First-principles data

| Compound | Symmetry | Case | Theory | Remark | Result |
|---|---|---|---|---|---|
| Li2TaNbO6 | R3 | F on O's site, site 9b at 0.05 0.34 0.78 | r2SCAN with HSE06 band edges | further charges may be stable | zero phonon line (hole capture at charge 0) 4.32 eV; relaxation energy (hole capture at charge 0) 0.75 eV; mean phonon energy (hole capture at charge 0) 93 meV; lower bound on the Huang Rhys factor (hole capture at charge 0) 8.1; classical barrier to nonradiative capture (hole capture at charge 0) 4.28 eV; emission peak if radiative (hole capture at charge 0) 3.58 eV |
| GaVO4 | Cmcm | Mg on Ga's site | r2SCAN with HSE06 band edges | further charges may be stable | zero phonon line (electron capture at charge 0) 4.07 eV; relaxation energy (electron capture at charge 0) 0.92 eV; mean phonon energy (electron capture at charge 0) 86 meV; lower bound on the Huang Rhys factor (electron capture at charge 0) 10.7; classical barrier to nonradiative capture (electron capture at charge 0) 2.70 eV; emission peak if radiative (electron capture at charge 0) 3.15 eV |